Simulation summary

Q: What does r2SCAN+rVV10 give for the band of the symmetric Mo-Si stretch of SiH bonded to three Mo (one mode per cell) at the reacting site before the step SiH3* → SiH2* + H* (earlier: SiH4 dissociates at its bond to H) on bare Mo(110) surface (1.1 nm² cell) (remark: not checked against measurements)?
A: The IR intensity per cell from the dynamic dipole normal to the surface is 2.5 km/mol.

Q: What does HSE give for Al-site Ti near the a-Al2O3/a-InGaZnO4 interface (0.5 Å into the amorphous Al2O3 from interface 2, at a site bonded to 4 O, Fermi level at the VBM of amorphous InGaZnO4, against hcp Ti and fcc Al) (remark: one site in one model; a hybrid's energy for a metal is a doubtful reference; not checked against measurements)?
A: The ΔEf, charge state +1 is -2.94 eV and the ΔEf, charge state 0 is 0.83 eV.

Task: estimate the r²SCAN result for a nearest-neighbor Sn_{C}–C_{i} pair in cubic diamond (C) (charge -2, Cs symmetry, local vibrational mode: the 3rd highest of 6 found about its light atoms, mostly of atoms other than the defect's C) (remark: the defect has a further local mode, which wasn't calculated).
Answer: fraction of the mode's kinetic energy on one C atom 1.38 Å from the defect C atom 0.47, squared amplitude of the normalised mass-weighted eigenvector on a nearby C atom (highest value among 3 such atoms) 0.21, mode kinetic energy fraction on the 2nd-largest contributor of 3 nearby C atoms 0.17, fraction of the mode's kinetic energy on one C atom 1.32 Å from the defect C atom 0.06 and mode kinetic energy fraction on the 3rd-largest contributor of 3 nearby C atoms 0.02

Q: What does r2SCAN ΔSCF on r2SCAN+rVV10 geometries give for a Cl atom (in AlCl2; bonded to Al, and to Hf of the surface; accepting an H bond from O) of the adsorbed product of the step O-H* + AlCl3 → O-AlCl2* + HCl on hydroxylated monoclinic HfO2(001) surface (7.6 bridging OH/nm²) (coverage 0.95 per nm²) (remark: its lab check passed, but had no case like this; the product may have lower forms)?
A: The binding energy Eb of the chlorine 2p3/2 level with respect to the vacuum level of the surface without adsorbates (calibrated to one measured line) is 203.78 eV.

Task: estimate the BEEF-vdW on rev-vdW-DF2 geometries result for an ordered monolayer of C6H6O (R-OH → RO* + ½ H2, R = phenyl) on clean TiN(100) (4.48 molecules per nm², 2 per cell) (remark: this kind of calculation missed its lab check; such changes were mostly too negative).
Answer: work-function modification Δϕ due to the coating 0.92 eV

Q: What does r2SCAN + harmonic transition-state theory give for an extra N atom in amorphous Ru37Ta37N26 (mean over cells, no tunneling) (remark: not checked against measurements; exchange with the host's own atoms wasn't searched, and may be easier; for H in metallic glasses such barriers are mostly above the measured ones; a learned potential made the glass; may be off by several orders of magnitude)?
A: The decadic logarithm of the 25 °C diffusion constant in m²/s is -43.4, the decadic logarithm of the 100 °C diffusion constant in m²/s is -36.0 and the decadic logarithm of the 400 °C diffusion constant in m²/s is -22.8.

Task: estimate the r2SCAN on HSE06 geometries result for a nearest-neighbor C_{B}–O_{N} pair in cubic BN (charge +1, spin 1/2, about C3v symmetry, nucleus: B with 4 N at 1.55 to 1.60 Å, 2.57 Å from the atom with the most spin, mean of 6 alike).
Answer: ¹¹B quadrupolar coupling constant CQ 0.60 MHz and net unpaired spin inside the atomic Voronoi polyhedron 0.009 electrons

Task: estimate the DD-r2SCAN + one-dimensional multiphonon theory with HSE06 coupling result for a nearest-neighbor As_{Ga}–H_{i} pair in GaAs (net spin 0 μB at charge +1 and 1 μB at charge 0, in a metastable form at charge +1) (remark: one charge is never the lowest (negative U); other routes probably dominate; such values missed their lab check badly, and real capture can be far faster).
Answer: direct non-radiative multiphonon capture cross-section for holes at room temperature, defect initially in charge state 0 1.3e-23 cm²

Task: estimate the LAK on r2SCAN geometries result for an O atom (bonded to 2 In and 1 Ga; 3.80 Å from the defect) at an O vacancy (charge 0; the missing O was bonded to 2 In and 2 Ga; nearest metals In at 2.0 Å, Ga at 2.0 Å, Ga at 2.4 Å, In at 2.9 Å and In at 3.4 Å) in indium gallium oxide (amorphous, 1 In per 1 Ga) (remark: such values missed their lab check; a learned potential made the glass).
Answer: ¹⁷O quadrupole coupling constant (C_Q) 5.19 MHz

Task: estimate the LAK ΔSCF on r2SCAN geometries result for an O atom (of a hydroxyl; neighbours In at 2.19 Å (which has 5 O), In at 2.31 Å (6 O), In at 2.47 Å (5 O); H at 0.974 Å; 0.97 Å from the defect) at interstitial H (charge +1; as a hydroxyl; nearest metals In at 2.6 Å, In at 2.7 Å, In at 3.1 Å, In at 3.3 Å and In at 3.4 Å) in amorphous In2O3 (remark: a learned potential made the glass; includes a lasting rearrangement of the glass; without the cell's charged background, about 0.2 eV higher per unit of positive charge).
Answer: O 1s chemical shift in binding energy, referenced to the average of all O sites in the defect-free film 1.32 eV

Task: estimate the DD-PBE0 result for interstitial H in a non-crystalline In-Ga-Zn mixed oxide (In:Ga:Zn = 3:1:1 by moles of metal) (168-atom sample no. 7, Fermi level at the conduction band minimum, against ½H2) (remark: a learned potential made the glass; the activation energy is too high, to judge by measurements).
Answer: formation energy of the most stable site plus percolation barrier for migration, charge +1 0.11 eV

Task: estimate the rev-vdW-DF2 result for a single Ta adatom on bare NiSi(010), in the setting Pnma, whose b is the shortest axis (remark: the same calculation in r2SCAN+rVV10 missed its lab check on barriers; the adatom is only metastable, as it can enter the surface; the adatom is metastable, as it's lower once it enters or rearranges the surface; it may sink or react before it hops; probably depends on the cell's size; the thin slab distorts; the surface is metastable, as it has a lower form).
Answer: activation energy for adatom hopping along the easiest direction 0.626 eV and adatom migration barrier for hopping in the second most favourable direction 2.200 eV

Q: What does r²SCAN give for phosphorus vacancy in the vicinity of the interface between a pseudomorphic In0.5Ga0.5P layer and GaAs(001) (6.3 Å into the In0.5Ga0.5P from interface 1, at a site bonded to 2 Ga + 2 In) (remark: one site in one model; a metastable level in HSE06; the same calculation in HSE06 missed its lab check)?
A: The defect transition level (+1/0) above EV of GaAs is 0.56 eV and the defect transition level (0/-1) above EV of GaAs is 0.60 eV.

Q: What does DD-PBE0 on HSE06 geometries give for Zr on Al's site in wurtzite AlN [P63mc] (charge 0, spin 1/2, about Cs symmetry, nucleus: Al with 4 N at 1.87 to 1.92 Å, 2.95 Å from the atom with the most spin, mean of 2 alike) (remark: the isotropic part lacks core polarization)?
A: The isotropic component of the aluminum-27 hyperfine interaction is 5.28 MHz and the ²⁷Al anisotropic hyperfine constant b (A∥ = a + 2b) is -0.58 MHz.

Task: estimate the LAK ΔSCF on r2SCAN geometries result for an O atom (neighbours Ga at 1.88 Å (which has 5 O), In at 2.07 Å (5 O), In at 2.22 Å (6 O); 3.53 Å from the defect) at an O vacancy (charge +2; the missing O was bonded to 2 In and 1 Ga; nearest metals Ga at 2.6 Å, In at 2.6 Å, In at 2.8 Å, In at 3.2 Å and In at 3.4 Å) in indium gallium oxide (amorphous, 2 In per 1 Ga) (remark: not checked against measurements; a learned potential made the glass; includes a lasting rearrangement of the glass; without the cell's charged background, about 0.2 eV higher per unit of positive charge).
Answer: O 1s chemical shift in binding energy, referenced to the average of all O sites in the defect-free film -0.20 eV

Task: estimate the HSE06 on r2SCAN geometries result for an O atom (bonded to 3 In and 1 Zn at 2.01 to 2.19 Å) in indium zinc oxide (amorphous, 1 In per 2 Zn) (defect-free, quenched sample 7) (remark: such values missed their lab check; a learned potential made the glass; the sign means little, as η is near 1).
Answer: ¹⁷O quadrupole coupling constant (C_Q) -1.25 MHz

Q: What does rev-vdW-DF2 give for solid Ru(C20H28) (C20H28 has SMILES CC(C)(C)C([c-]1cccc1)C([c-]1cccc1)C(C)(C)C) (molecular crystal, space group P21212, 2 formula units per primitive cell, an ordered model of a disordered crystal) (remark: this method missed its lab check on differences between like compounds; melting and decomposition are ignored; this method overstates metal-organics' vapor pressures, on average over tenfold; this functional's sublimation energies depend on the pseudopotentials)?
A: The log10 of the 25 °C saturation vapor pressure in Pa is -4.6, the log10 of the 125 °C saturation vapor pressure in Pa is 0.5, the log10 of the 175 °C saturation vapor pressure in Pa is 2.2, the log10 of the 225 °C saturation vapor pressure in Pa is 3.6 and the sublimation point at 1 Torr is 444 K.

Task: estimate the r2SCAN+rVV10//rev-vdW-DF2 result for the reaction Al(CH3)2Cl* → Al(CH3)2* + Cl* on Al/Co-terminated CoAl(110) precovered with 14.3 Al per nm² (0.91 nm² cell) (remark: the same calculation in rev-vdW-DF2 missed its lab check on clean surfaces' barriers; the slab's lower magnetic state isn't used; the clean surface's value is doubtful; further bonds break past the saddle; the top lies below the separated reactants or products).
Answer: difference in gas-referenced transition-state energy between the covered and clean surfaces (covered − clean) 0.17 eV

Task: estimate the CCSD(T) with measured sublimation enthalpies result for the reaction 1/4 [CuCl]4(g) + 1/4 B2H6(g) → Cu(s) + 1/2 BHCl2(g) + 1/2 H2(g).
Answer: enthalpy change of the reaction at 298 K -0.19 eV

Q: What does binary-encounter-Bethe (BEB) theory on Hartree-Fock orbitals with an ωB97M-V threshold give for gaseous Te(NHMe)2 (name: bis(methylamido)tellurium) (remark: this method missed its lab check)?
A: The maximum total EI cross section is 15.2 Å².

Q: What does PBE0-D3(BJ)//ωB97X-D3(BJ) give for the gas-phase silylation ReF6 + Si2Cl6 → Re(SiCl3)F5 + SiCl3F (remark: not checked against measurements; strong spin-orbit coupling is left out)?
A: The Δ‡H at 298 K (doublet PES, referenced to separated reactants) is 231.8 kJ mol⁻¹.

Q: What does ωB97M-V/SMD//B3LYP-D4 give for the second intermediate that forms as HF cleaves the Si–N bond of an aqueous SiF3-NHSi(NH2)3 cluster representing silicon nitride (3 further explicit waters, etchant at 1 mol/L, associative path; at this point: adduct)?
A: The Si(central)–N(leaving) Wiberg index is 0.62, the partial charge on the central Si from IAO population analysis is 1.94 e, the IAO charge q(N) of the leaving atom is -1.20 e and the Wiberg bond index (WBI) for the new Si-O bond is 0.36.

Task: estimate the TASK result for Si on Ga's site with added H near the interface of Si3N4 on the polar faces of GaN (5.9 Å into the GaN from interface 1, the Ga face, (0001), of GaN against Si3N4) (remark: one site in one model; a metastable level in HSE06; the passivant doesn't stay bonded at the defect; the same calculation in HSE06 missed its lab check).
Answer: defect transition level (+2/+1) above EV of GaN 2.48 eV and defect transition level (+1/0) above EV of GaN 1.48 eV

Task: estimate the r²SCAN result for a Zn atom (bonded to 4 O; 2.75 Å from the defect) at interstitial H (charge -1; as H on metal; nearest metals In at 1.8 Å, Zn at 2.5 Å, Zn at 2.6 Å, Zn at 2.7 Å and Zn at 3.2 Å) in amorphous In-Zn oxide (In:Zn = 1:3) (remark: not checked against measurements; a learned potential made the glass; usually not the lowest form at this charge; without the cell's charged background, about 0.2 eV higher per unit of positive charge; with the core hole its sign may differ).
Answer: Zn 1s BE shift (initial state only) vs. mean Zn BE of the defect-free film 0.35 eV and change in the atom's initial-state Zn 1s binding energy on introducing the defect -0.01 eV

Task: estimate the HSE result for C on O's site in hexagonal La2O3 [P-3m1] (net spin 1 μB at charge +3 and 2 μB at charge +2, in a metastable form at charge +3) (remark: one charge is never the lowest (negative U); the host also self-traps holes; such barriers missed their lab check, and real ones can be far lower).
Answer: classical thermal barrier for hole capture from the 1D configuration-coordinate model, starting charge state +2 0.15 eV and Marcus activation energy for hole capture by the defect in charge state +2 0.14 eV

Q: What does ωB97M-V/SMD//B3LYP-D4 give for the aqueous cleavage of the Si-N bond of Si(OH)3-N(CH3)SiH3 (a cluster model of SiCN) by water (helped by H3PO4) (3 further explicit waters, etchant at 1 mol/L, associative path) (remark: this method missed its lab check)?
A: The ΔG of the reactant complex vs. separated reactants (25 °C) is 16.3 kJ mol⁻¹, the ΔG‡(TS1) vs. separated reactants (Si–O formation, 25 °C) is 31.6 kJ mol⁻¹, the free-energy difference at 25 °C (first intermediate, an adduct, minus separated reactants) is 20.8 kJ mol⁻¹, the free energy of intermediate 2 (an adduct) with respect to the isolated reactants at 25 °C is 21.2 kJ mol⁻¹ and the Gibbs free energy of the product complex relative to the separated reactants at 25 °C is -49.6 kJ mol⁻¹.

Q: What does r2SCAN+rVV10 with HSE06 band edges give for Be on Cd's site in wurtzite CdS [P63mc] (with the pure elements as reservoirs) (remark: not checked against measurements)?
A: The formation energy for EF in the middle of the band gap is -0.40 eV and the q minimizing the formation energy E_f(q) at EF = Eg/2 above the VBM is 0.00 e.

Task: estimate the r2SCAN+rVV10 result for the band of the O-H stretch of hydrogen-bonded OH bonded to Si (one mode per cell) at the reacting site before the step O-HfCl(OH)2* + H2O → O-Hf(OH)3* + HCl (earlier: HfCl4 binds at O-H and loses Cl as HCl, then H2O replaces the grafted group's Cl with OH, releasing HCl (twice)) on low-cristobalite SiO2(101) (single-silanol coverage: 4.9 nm⁻²) (1.6 nm² cell).
Answer: average length of the bonds undergoing the stretching vibration 0.980 angstrom, Cartesian harmonic force constant k coupling the two atoms along their bond 40.6 eV/Å² and d(H···O) 1.80 angstrom

Q: What does PBEsol on r2SCAN+rVV10 geometries give for a free-standing (001) film of 6 cation layers cut from polar orthorhombic (Pca21) ZrO2 (polar axis c, 1×2 cell, with 2 × (OH⁻ added on the positive face and H⁺ added on the negative face), doped with 2 La for Zr and 1 O vacancy per 53 Å² cell, dopants in the outermost cation layer at the polarization's negative face) (remark: not checked against measurements; sensitive to the arrangement of H)?
A: The ΔE_vac(doped) − ΔE_vac(undoped) with ΔE_vac taken as positive minus negative polar face is 0.44 eV.

Task: estimate the r²SCAN result for a nearest-neighbor C_{O}–Nb_{Zr} pair in m-ZrO2 (charge -1, on the O site with 4 Zr at 2.15 to 2.27 Å, atom: Nb with 1 C at 1.93 Å and 6 O at 2.03 to 2.28 Å, part of the defect).
Answer: net Bader charge on Nb in the ground state 2.49 e

Task: estimate the DD-PBE0 on r2SCAN+rVV10 geometries result for perovskite SrHfO3 with 2 Bi for Sr and 1 Sr vacancy in 8 formula units (lowest arrangement found, stress-free, space group Pm) (remark: not checked against measurements).
Answer: theoretical E_gap 5.34 eV

Q: What does r²SCAN give for an In atom (bonded to 5 O; 3.80 Å from the defect) at an O vacancy holding one H (charge -1; as H on metal; the missing O was bonded to 1 In and 3 Zn; nearest metals In at 1.6 Å, Zn at 2.0 Å, Zn at 2.0 Å, Zn at 2.2 Å and Zn at 3.1 Å) in a-InGaZnO (In:Ga:Zn = 2:1:3) (remark: such values missed their lab check, which had only other elements; a learned potential made the glass; it may ionize in a larger cell; metals trap two of the electrons, and in HSE06 such forms are almost never as stable as charge +1)?
A: The ¹¹⁵In nuclear quadrupole coupling constant (C_Q) is -225 MHz and the EFG asymmetry parameter η is 0.69.